Calculated properties

compound	symmetry	case	method	mean outward shift of the defect site's first shell of neighbours [Å]	largest shift of a host atom [Å]
HfTiSi4	P21/m, No. 11	neutral V_{Si} (site 2 of 4), periodic cell with 24 atoms	PBEsol	-0.012	0.087